Simulation summary

crystal  symmetry  system  expt.  theory  remark  theoretical energy band gap [eV]
C₃₁H₁₉N₃  Cc  ε_biax = -0.5% in the (001) plane  -  CAM-B3LYP  -  5.98
silver cobalt iridium telluride (Ag₄Co₃IrTe₈)  R3̄m  -  -  HSE06  doubtful  0.20
Ca₂Ni₄AgBi₃ intermetallic  P4̄m2  same cell size and shape as Ca₂Ni₄AgSb₃  -  HSE06  -  0.00
potassium magnesium bismuth iodide (KMgBiI₆)  P312  under biaxial strain of +1.5% in the (0001) plane, other dimensions fixed  -  r2SCANh  -  3.71
GaAlPAs  P3m1  ε_biax = +3% in the (0001) plane  -  GW (G0W0 from PBE)  -  1.26
VRuCoAl  P4mm  on the lattice of VRuCoGa  -  r2SCAN  -  0.00
ordered Co₃Al₂.₅Ga₁.₅  Pm  -  -  HSE03  -  0.00
FeB-type TiSi  Pnma  sheared by +2.25% between the [001] and [010] axes  unstrained TiSi (Pnma): band gap 0 eV (metallic, no gap)  TM  -  0.00
FeCo₄Pt intermetallic  P6/mmm  -  -  PBEsol+SOC  -  0.00
SrCd₆ZnAg₃ intermetallic  Amm2  external pressure of 2 GPa  -  HSE06  -  0.00
yttrium nickel magnesium nitride (Y₃Ni₃Mg₂N₂)  R3̄m  -  -  HSE06  -  0.00
titanium vanadium carbide (Ti₃V₃C₄)  P3m1  -  -  HSE03  -  0.00
Hg₂GeS₄  I4̄2m  -  -  GW (G0W0 from r2SCAN)  -  2.16
Cu4NiCd  P4/mmm  -  -  HSE06  -  0.00
CsIF₆  R3̄  -  -  HSE06  -  5.43
alpha-Li₃N  -  -  band gap 2.2 eV (300 K)  PBEsol  -  1.08